First-principles data

Sr6SeTe3S2 in No. 5 by LDA -> calculated bandgap 1.81 eV
TaNiAl2 in No. 123 by PBEsol -> lowest zone-center optical phonon frequency (negative if imaginary) 128.3 cm^-1, phonon-limited in-plane resistivity ρab at 300 K 14.47 μΩ cm, phonon contribution to the c-axis resistivity at 300 K 21.88 μΩ cm, electron-phonon coupling constant λ 0.352, average distance an electron travels between collisions at 300 K 8.571 nm
KRbH2F4 in No. 97 by OFR2 -> volume 14.1 Å³ per atom
YPbO2Cl in No. 107 by HSE06 -> calculated direct band gap 4.415 eV
SrCu2Si in No. 194, using the CaCu2Si cell parameters by r2SCAN -> ρ(300 K) 12.3 μΩ cm
CeCoSi2 in Cmcm by MS1 -> net magnetization 0.26 Bohr magnetons per atom
Cu2Sb-type MnAlGe in P4/nmm, +2% biaxial strain in the (110) plane, other dimensions held by r²SCAN+rVV10 -> net magnetization 0.82 Bohr magnetons per atom; vs observed: unstrained MnAlGe (Cu2Sb type, P4/nmm): saturation moment per atom 0.567 μB (spontaneous moment)
BaPbBO3Br in No. 143, biaxial ε∥ = -2.4%, (0001) plane by HSE06 -> calculated direct band gap 5.276 eV
MoMnFeAl in No. 99 by HSE06 (remark: without LO-TO splitting) -> maximum zone-center phonon frequency (no LO-TO splitting) 397 cm^-1
Cu2Ni3Sn2 in No. 166 by MACE-MPA-0 (machine-learned potential) -> incompressibility 112 GPa
KLaBaF6 in P3 by HSE06 -> calculated direct band gap 9.058 eV, Hill-averaged shear modulus GH 28.24 GPa, Young's modulus E in the Hill approximation 71.27 GPa, single-crystal elastic constant C11 92.32 GPa, single-crystal elastic constant C12 37.95 GPa, single-crystal elastic constant C13 25.55 GPa
W2STeSe2 in No. 8 by optB88-vdW -> me* 0.66 m_e